Computed values

Calculations on TlCu2InCl6 (space group R-3, no. 148) (uniaxially strained by -2.25% along [11-20]) with hybrid DFT (HSE06) yield a calculated smallest direct gap of 2.884 eV, an energy relative to the unstrained cell of 0.805 meV/atom and a uniaxial stress, positive in tension of -0.372 GPa.

Calculations on MgZn5Se2Te4 (space group P3m1, no. 156) with hybrid DFT (HSE06) yield a calculated smallest direct gap of 1.664 eV and a hole mass (harmonic mean over directions) of 0.355 m_e.